DFT results

Within r²SCAN, triclinic LiEu4Ti3O12 (P-1, triclinic) is found to have a mean Bader charge (Li) of 0.90 e, a mean Bader charge (Eu) of 2.00 e, a mean Bader charge (Ti) of 2.31 e and a mean Bader charge (O) of -1.32 e.
tetragonal K8SrPo6 (I-42m, tetragonal) was studied in r2SCAN+rVV10, where its mean Bader charge (K) equals 0.77 e, its mean Bader charge (Sr) equals 1.42 e and its mean Bader charge (Po) equals -1.26 e.
Within r²SCAN, orthorhombic ZrRhGe (Pnma, orthorhombic) is found to have a mean Bader charge (Zr) of 1.62 e, a mean Bader charge (Rh) of -0.98 e and a mean Bader charge (Ge) of -0.63 e.
LiTl2MnBr6 (P21/c) was studied in r2SCAN+U+rVV10, where its mean Bader charge (Li) equals 0.91 e, its mean Bader charge (Tl) equals 0.72 e, its mean Bader charge (Mn) equals 1.43 e and its mean Bader charge (Br) equals -0.63 e.